DFT results

Calculations on a (0001)-oriented surface of intermetallic MnFe3 [P63/mmc] (3.9 Å film) with PBEsol (remark: doubtful) yield a total magnetic moment per atom of 0.36 μB per atom.
Calculations on a (010)-oriented surface of neodymium oxide NdO2 [C2/m] (4.0 Å film) with HISS yield a total magnetic moment per atom of 1.00 μB per atom.
Calculations on the (110) surface of RbKMnF6 [F-43m] (5.9 Å film) with PBEsol yield a total magnetic moment per atom of 0.33 μB per atom.
Calculations on intermetallic Mn6Co5Ni [Immm] with r2SCAN yield a total magnetic moment per atom of 2.10 μB per atom.
With r2SCAN+rVV10, we obtain for the (110) surface of Zr2Ti2CrN5 [I4/mmm] (4.4 Å film) a total magnetic moment per atom of 0.34 μB per atom.
Calculations on a (110)-oriented surface of intermetallic Cr4Rh4Ni5 [I4/m] (6.5 Å film) with r2SCAN yield a total magnetic moment per atom of 0.95 μB per atom.
Calculations on a (11-20)-oriented surface of Nd2O2S [P-3m1] (3.9 Å film) with PBEsol yield a total magnetic moment per atom of 1.20 μB per atom.
With r2SCAN+rVV10, we obtain for intermetallic CoNiCu3 [R3m] a total magnetic moment per atom of 0.43 μB per atom.
Calculations on a (11-20)-oriented surface of Mn2AsSb [P-6m2] (5.6 Å film) with HISS yield a total magnetic moment per atom of 2.00 μB per atom.
Calculations on SmPtSi [I41md] with PBEsol+U yield a total magnetic moment per atom of 1.81 μB per atom.
Calculations on the vanadium bismuth oxide VBiO3 [Pnma] with HSE06 yield a total magnetic moment per atom of 0.40 μB per atom.
Calculations on a (010)-oriented surface of titanium tungsten cobalt germanide Ti2WCo3Ge3 [Amm2] (5.2 Å film) with PBEsol yield a total magnetic moment per atom of 0.14 μB per atom.